| Formula | Space group | Method | Result |
|---|---|---|---|
| C16H14Br2N2O2 | P2_1/c | DFT-HSE06 | theoretical lowest direct bandgap 4.47 eV; theoretical band-gap energy (incl. SOC) 4.47 eV |
| LiTlThSe3 | Cmcm | DFT-HSE06 | theoretical lowest direct bandgap 2.80 eV; theoretical band-gap energy (incl. SOC) 2.54 eV; theoretical direct band gap with SOC 2.74 eV |
| Ca3SnF2 | Cmcm | GW (G₀W₀@r²SCAN) | theoretical lowest direct bandgap 1.75 eV; quasiparticle weight at the valence band maximum 0.74; Z(CBM) 0.74; theoretical band-gap energy (incl. SOC) 1.73 eV; theoretical direct band gap with SOC 1.73 eV |
| Ni2VBO6 | Pnma | r²SCAN+U | theoretical lowest direct bandgap 1.96 eV |
| BiMnO(PO4) | P-1 | DFT-HSE06 | theoretical lowest direct bandgap 4.18 eV; theoretical band-gap energy (incl. SOC) 3.72 eV |
| BaLa2O4 | Fd-3m | DFT-HSE06 | theoretical lowest direct bandgap 4.84 eV; theoretical band-gap energy (incl. SOC) 4.81 eV |
| SnTeSe4 | P2/m | DFT-HSE06 | theoretical lowest direct bandgap 1.04 eV; theoretical band-gap energy (incl. SOC) 0.22 eV; theoretical direct band gap with SOC 0.97 eV |
| Rb2NaBiBr6 | P2_1/c | DFT-HSE06 | theoretical lowest direct bandgap 4.25 eV; theoretical band-gap energy (incl. SOC) 3.20 eV; theoretical direct band gap with SOC 3.20 eV |
| CuCrF6 | R-3 | DFT-HSE06 | theoretical lowest direct bandgap 1.75 eV |
| RbLaTiSe4 | P2_1/m | DFT-HSE06 | theoretical lowest direct bandgap 2.60 eV; theoretical band-gap energy (incl. SOC) 2.52 eV |
| AgNO2 (silver(I) nitrite) | C2 | DFT-HSE06 | theoretical lowest direct bandgap 3.32 eV; theoretical band-gap energy (incl. SOC) 2.73 eV |
| C14H14O2Se | P-1 | DFT-HSE06 | theoretical lowest direct bandgap 3.60 eV; theoretical band-gap energy (incl. SOC) 3.55 eV |